PET-OMat-S (machine-learned potential) run on K2CaMgAs2 (space group P-4m2, No. 115) finished: lowest optical phonon frequency at Γ (imaginary shown as negative) = 70.71 1/cm, Tr(κL)/3 at 300 K = 1.387 W m-1 K-1, in-plane (⊥ c) lattice thermal conductivity at 300 K = 1.623 W m-1 K-1, κL,c(300 K) = 0.915 W m-1 K-1, Tr(κL)/3 at 300 K with zero isotopic mass variance = 1.396 W m-1 K-1
MACE-MPA-0 (machine-learned potential) run on ZrAgSn (space group P63mc, No. 186) finished: lowest optical phonon frequency at Γ (imaginary shown as negative) = 80.11 1/cm
MACE-MPA-0 (machine-learned potential) run on AgCuSn4 (space group P4/mmm) finished: lowest optical phonon frequency at Γ (imaginary shown as negative) = 40.61 1/cm
DFT-PBEsol run on Rb2PoCl6 (space group Fm-3m) finished: lowest optical phonon frequency at Γ (imaginary shown as negative) = -27.52 1/cm, average electronic part of the relative permittivity = 3.306, isotropically averaged refractive index n(λ → ∞) = 1.818, birefringence (ne − no) = 0.000
vdW-DF3-opt1 run on MgCaTe2 (space group P4/mmm, No. 123) finished: lowest optical phonon frequency at Γ (imaginary shown as negative) = 44.37 1/cm
PET-MAD-S 1.6 (machine-learned potential) run on Zr2AgAl (space group Pmm2, No. 25) (remark: doubtful: it relaxed to a cell whose proportions differ from the given one's by over 8%) finished: lowest optical phonon frequency at Γ (imaginary shown as negative) = 34.82 1/cm
GFN1-xTB (tight binding) run on SnGeSi4 (space group Imm2, No. 44) finished: lowest optical phonon frequency at Γ (imaginary shown as negative) = 51.69 1/cm
DFT-r2SCAN run on Ca4AsP11 (space group P1), +2% biaxial strain in the (100) plane, other dimensions held finished: lowest optical phonon frequency at Γ (imaginary shown as negative) = 53.60 1/cm, average electronic part of the relative permittivity = 8.981, isotropically averaged refractive index n(λ → ∞) = 2.997